Compound & Case & Theory & Remark & Quadrupole coupling C_Q of ⁶⁷Zn [MHz] \\
\hline
amorphous InGaZnO4 cooled from the melt at 3 K/ps & Zn atom (bonded to 4 O; 3.69 Å from the defect) at an O vacancy holding two H (charge +2; as one H on metal and a hydroxyl; the missing O was bonded to 2 In, 1 Ga and 1 Zn; nearest metals Ga at 1.9 Å, Zn at 2.1 Å, In at 2.3 Å, In at 2.5 Å and Zn at 3.3 Å) & HSE06 on r2SCAN geometries & such values missed their lab check; a learned potential made the glass & -20.6 \\